Computed values

## cubic Y2O3 (Ia-3), Co on Y's site, on the Y site with 6 O neighbours at a mean 2.28 Å, net spin 3 μB at charge +1 and 4 μB at charge 0, in a metastable form at charge +1
HSE06 results
remark: the same atoms are lower as another defect
transition level ε(+/0) measured from the VBM: 0.70 eV
donor ionization energy (+/0): 4.96 eV

## antipolar orthorhombic (Pbca) Hf₀.₅Zr₀.₅O₂ co-doped with 12.5 cat.% Sc and 6.25 cat.% W, stress-free, Hf₁₃Zr₁₃Sc₄W₂O₆₄ SQS supercell, one configuration
r2SCAN+rVV10 results
effective coordination number of W: 6.4
mean W bond length: 1.971 angstrom
effective coordination number of O: 3.3
mean O bond length: 2.119 angstrom